Calculated properties

Lu3Bi2SbO6 (C2/m) by PBEsol → K0 120 GPa
hexagonal ScAgGa (P-6m2) by PBEsol → K0 96 GPa
orthorhombic In2Al3As3P2 (Imm2) by SevenNet-0 (machine-learned potential) → K0 65 GPa
NaPdO6Br (P312) by PBEsol → K0 64 GPa
rhombohedral GaAl2B2As5 (R3m) by MACE-MPA-0 (machine-learned potential) → K0 73 GPa
monoclinic Mg2As2S4BrCl (Cm) by MACE-MPA-0 (machine-learned potential) → K0 24 GPa
cubic MgPdCuGa (F-43m) by rVV10+SOC → K0 101 GPa
TiNb3 (Fm-3m) by r2SCAN → K0 158 GPa
trigonal InGaAl4As6 (P3m1) by PET-MAD-S 1.6 (machine-learned potential) → K0 66 GPa
GaAl4N2As3 (I-4m2) by PBEsol → K0 101 GPa
rhombohedral RbCu4P3 (R-3m) by PBEsol → K0 70 GPa
trigonal Al3Co2 (P-3m1) by PBEsol → K0 150 GPa